DFT results

Formula  System  Method  Remark  Smallest interatomic distance between non-bonded adsorbate H and surface Ti atoms [Å]  Largest change in Si-N bond length on adsorption [Å]
SiMe3(NHSiMe3) adsorbed on fluorinated rutile TiO2(110), with 5.2 terminal F and 5.2 bridging F per nm²  coverage 0.87 per nm², intact  r²SCAN+rVV10  the gap nearly closes, so it's sensitive to the cell and method; the surface is metastable, as it has a lower form; at best metastable, as a reacted form is lower in r2SCAN+rVV10  3.36  0.020